Simulation summary

DFT (r2SCAN) gives Hg4Zn4SeSTe6 in P1 (+1.2% biaxial strain in the (001) plane) a longest distance from Se to its first shell of neighbours of 2.728 Å and a strain normal to the (001) plane of -1.084 %.
r2SCAN+D3(BJ) gives ZrTi2Se6 in C2/m (-2% biaxial strain in the (001) plane) a longest distance from Se to its first shell of neighbours of 2.676 Å and a strain normal to the (001) plane of 2.537 %.
r2SCAN+D3(BJ) predicts that C14N2H6SeS in P1 (at 4.5 GPa) has a longest distance from Se to its first shell of neighbours of 1.889 Å and a change in volume of -17.72 %.
DFT (r2SCAN) gives aluminium selenide in Pna21 (at 1.5 GPa) a longest distance from Se to its first shell of neighbours of 2.757 Å and a change in volume of -3.648 %.
hybrid DFT (HSE06) predicts that SrPb4Se4S in Immm (-2% biaxial strain in the (100) plane) has a longest distance from Se to its first shell of neighbours of 3.090 Å and a strain normal to the (100) plane of 1.532 %.
hybrid DFT (HSE06) gives CdHg2S2Se in Cmc21 (at 3 GPa) a longest distance from Se to its first shell of neighbours of 2.631 Å and a change in volume of -4.699 %.
DFT (PBEsol) gives CoCr2Se4 in C2/m (-1.5% biaxial strain in the (001) plane) a longest distance from Se to its first shell of neighbours of 2.550 Å and a strain normal to the (001) plane of 0.219 %.
DFT (r2SCAN) gives ordered Sb2Se0.5Te2.5 in Imm2 a longest distance from Se to its first shell of neighbours of 3.230 Å.
hybrid DFT (HSE06) predicts that Tl2Cu2ZrSe4 in C2/m (-0.5% biaxial strain in the (001) plane) has a longest distance from Se to its first shell of neighbours of 2.715 Å.
r2SCAN+D3(BJ) gives alpha-Bi2SeO5 in Aem2 (+1.5% biaxial strain in the (010) plane) a longest distance from Se to its first shell of neighbours of 1.721 Å and a strain normal to the (010) plane of -1.053 %.
DFT (r2SCAN) gives Y7Ni2TeSe in Imm2 (+1% uniaxial strain along [001]) a longest distance from Se to its first shell of neighbours of 3.238 Å and a mean transverse strain of -0.269 %.
HSE06+D3 predicts that H3Se2 in P1 (at 4 GPa) has a longest distance from Se to its first shell of neighbours of 1.496 Å and a change in volume of -27.58 %.
hybrid DFT (HSE06) predicts that ordered Al1.5Ga0.5Se3 in Cm (+1.5% biaxial strain in the (001) plane) has a longest distance from Se to its first shell of neighbours of 2.478 Å and a strain normal to the (001) plane of -0.628 %.